Computed values

We ran r2SCAN on Heusler ScPd2Sn (Fm-3m) and found that its heat of formation is -0.89 eV atom⁻¹.
We ran r2SCAN on BaZnOS (P63mc) and found that its heat of formation is -1.99 eV atom⁻¹.
When Ba3Cu4Sb4 (C2/m, No. 12) is calculated with r2SCAN, the heat of formation is -0.68 eV atom⁻¹.
When TiSn2O6 (P42/mnm) is calculated with r2SCAN, the heat of formation is -2.32 eV atom⁻¹.
We ran r²SCAN+U on Ba16Mo8O48Sc7Ti (Fmm2, No. 42) and found that its heat of formation is -3.10 eV atom⁻¹.
We ran HSE06+D3 on thallium bismuth telluride (R-3m, No. 166) and found that its heat of formation is -0.31 eV atom⁻¹.
When CrSi28C3 (I-43m) is calculated with B3LYP, the heat of formation is 0.22 eV atom⁻¹.
When ordered CdSnSb0.5P1.5 (C2, No. 5) is calculated with r²SCAN+rVV10, the heat of formation is -0.11 eV atom⁻¹.
We ran r2SCAN on CaY2BeO5 (P21/c) and found that its heat of formation is -3.43 eV atom⁻¹.
We ran optB86b-vdW on ZrNBr (R-3m) and found that its heat of formation is -1.79 eV atom⁻¹.
We ran r2SCAN on strontium zinc tantalate (P-3m1, No. 164) and found that its heat of formation is -3.10 eV atom⁻¹.
We ran r2SCAN on CoGa3Sc3 (C2/m, No. 12) and found that its heat of formation is -0.58 eV atom⁻¹.
When Ba3CuPd2 (Pnma, No. 62) is calculated with r²SCAN+rVV10, the heat of formation is -0.38 eV atom⁻¹.
When CuTi5 (Cmmm, No. 65) is calculated with r2SCAN, the heat of formation is 0.02 eV atom⁻¹.
When Ba15P48V (P1, No. 1) is calculated with r²SCAN+rVV10, the heat of formation is -0.78 eV atom⁻¹.
We ran r2SCAN on Y3Co2Ga9 (Immm) and found that its heat of formation is -0.54 eV atom⁻¹.
When V2RuPt (Cmmm) is calculated with r2SCAN, the heat of formation is -0.46 eV atom⁻¹.
We ran r2SCAN on Ca2PtSi (P21/m) and found that its heat of formation is -0.86 eV atom⁻¹.
We ran r²SCAN0 on Be35MoO36 (P3m1) and found that its heat of formation is -2.90 eV atom⁻¹.
When K3YV2O8 (P-3m1) is calculated with r2SCAN, the heat of formation is -2.80 eV atom⁻¹.
We ran HSE06 on BeCu2SiTe4 (I-42m, No. 121) and found that its heat of formation is -0.26 eV atom⁻¹.
When cadmium indium selenide (I-42m, No. 121) is calculated with r²SCAN+rVV10, the heat of formation is -0.71 eV atom⁻¹.
When Ir3Rh2 (I4/mmm, No. 139) is calculated with r2SCAN, the heat of formation is -0.02 eV atom⁻¹.
We ran r2SCAN on Al3La2Si (Pmm2, No. 25) and found that its heat of formation is -0.63 eV atom⁻¹.